TaZrScO6 (P42nm), under biaxial strain of +2.4% in the (001) plane
functional: PBEsol
lowest q = 0 optical phonon frequency ν_opt (minus sign if imaginary): 53.45 cm⁻¹

Pd2CuAl3 (P-3m1)
functional: EAM (force field)
lowest q = 0 optical phonon frequency ν_opt (minus sign if imaginary): 43.63 cm⁻¹

Cd4MgS4Se (R3m)
functional: PBEsol
lowest q = 0 optical phonon frequency ν_opt (minus sign if imaginary): 28.22 cm⁻¹

Zn5HgS4Te2 (Cm)
functional: PET-MAD-S 1.6 (machine-learned potential)
lowest q = 0 optical phonon frequency ν_opt (minus sign if imaginary): 35.88 cm⁻¹

MoPt2-type VPt2 (Immm), -1% biaxial strain in the (001) plane
functional: PBEsol
lowest q = 0 optical phonon frequency ν_opt (minus sign if imaginary): 113.9 cm⁻¹

Rb2K2NaF5 (C2/m)
functional: PBEsol
lowest q = 0 optical phonon frequency ν_opt (minus sign if imaginary): 62.82 cm⁻¹
orientationally averaged electronic relative permittivity εr,∞: 2.079
polarization-averaged long-wavelength refractive index: 1.442

Sc4Se3SCl4 (Fmm2)
functional: r2SCAN+D3(BJ)
lowest q = 0 optical phonon frequency ν_opt (minus sign if imaginary): 84.30 cm⁻¹

SiGe7 (I-42m)
functional: PBEsol
lowest q = 0 optical phonon frequency ν_opt (minus sign if imaginary): 76.08 cm⁻¹
isotropic average of the lattice thermal conductivity tensor at 300 K: 37.55 W/m-K
κph(300 K) perpendicular to the c axis: 37.98 W/m-K
lattice thermal conductivity κL along c at 300 K: 36.70 W/m-K
directionally averaged lattice thermal conductivity at 300 K without isotope scattering: 41.58 W/m-K

SiH3I (Pmn21), at 4.5 GPa
functional: HSE06+D3
lowest q = 0 optical phonon frequency ν_opt (minus sign if imaginary): 58.71 cm⁻¹

chalcopyrite zinc tin arsenide (I-42d), ε_[001] = -1.6%, uniaxial
functional: PBEsol
remark: doubtful: differences from other cells or methods may come from unequal k-meshes, smearings or other settings
lowest q = 0 optical phonon frequency ν_opt (minus sign if imaginary): 58.07 cm⁻¹

Ba4As2HBr (R-3m), ε_biax = +3% in the (0001) plane, all other strains zero
functional: HSE06
lowest q = 0 optical phonon frequency ν_opt (minus sign if imaginary): 24.79 cm⁻¹

In2CdSiAs4 (I-42m)
functional: r2SCAN
lowest q = 0 optical phonon frequency ν_opt (minus sign if imaginary): 51.80 cm⁻¹
isotropic average of the lattice thermal conductivity tensor at 300 K: 9.340 W/m-K
κph(300 K) perpendicular to the c axis: 9.570 W/m-K
lattice thermal conductivity κL along c at 300 K: 8.881 W/m-K
directionally averaged lattice thermal conductivity at 300 K without isotope scattering: 9.445 W/m-K

AlLi2BSe4 (I-4)
functional: r2SCAN+D4
lowest q = 0 optical phonon frequency ν_opt (minus sign if imaginary): 84.52 cm⁻¹
orientationally averaged electronic relative permittivity εr,∞: 5.128
polarization-averaged long-wavelength refractive index: 2.265
optical birefringence (extraordinary minus ordinary): 0.048

Ga2SnSiSe2 (R3m)
functional: r2SCAN+rVV10
lowest q = 0 optical phonon frequency ν_opt (minus sign if imaginary): 45.42 cm⁻¹

MgLiKO2 (C2/m)
functional: PBEsol
lowest q = 0 optical phonon frequency ν_opt (minus sign if imaginary): 63.40 cm⁻¹

MgNb2Ni3 (P4/mmm), -0.8% biaxial strain in the (001) plane
functional: r2SCAN
lowest q = 0 optical phonon frequency ν_opt (minus sign if imaginary): 97.99 cm⁻¹